## RhBa2 (P-3m1)
r²SCAN results
a-axis length: 4.539 Å
cell length c: 21.60 Å

## Ga2AgLa2 (P4/mbm)
r²SCAN results
a-axis length: 7.279 Å
cell length c: 4.743 Å
density: 6.941 g/cc
nearest-neighbor distance averaged over all atoms: 2.909 Å
smallest interatomic separation: 2.716 Å

## D019 Co3Mo, Mn on the Mo site, 1 in 6
r²SCAN results
a-axis length: 5.052 Å
cell length c: 4.078 Å
average distance from the impurity site to the 12 nearest atoms: 2.533 Å
change in average atomic volume: -0.664 %

## Al2Ga3ScN6 (P-4m2)
r²SCAN results
a-axis length: 3.195 Å
cell length c: 13.54 Å